Computed values

* BaCoIn3 (Pm-3m), lattice parameters set to BaRuIn3 values: r2SCAN (remark: doubtful) net spin moment 0.4 Bohr magnetons per atom
* HfZrMoIr (F-43m): r2SCAN ρ(300 K) 17 uOhm cm
* MgCdSi2Sb3P (P1): PET-OMat-S (machine-learned potential) volume per atom 28 A^3/atom
* BaCd2PtSi (I4mm): PBEsol single-crystal elastic constant C33 110.4 GPa, single-crystal elastic constant C44 33.27 GPa, orientationally averaged unscreened plasma frequency 4.293 eV, intraband plasma energy for polarisation parallel to the basal plane 3.649 eV, c-axis Drude plasma frequency 5.354 eV, ρ × λ (directional average) 18.25 10⁻¹⁶ Ω m²